DFT results

trigonal V₂MnBaLi₂O₈ [P3̄, no. 147]
functional: B3LYP
calculated largest energy gap near the Fermi level: 3.526 eV
calculated gap between the highest occupied and lowest unoccupied levels: 3.526 eV
largest local spin magnetic moment μ_spin: 4.344 Bohr magnetons

rhombohedral HgMnF₆ (mercury manganese fluoride) [R3̄, no. 148], neutral manganese vacancy, 32-atom simulation cell
functional: r²SCAN+rVV10
calculated largest energy gap near the Fermi level: 1.750 eV
calculated gap between the highest occupied and lowest unoccupied levels: 0.000 eV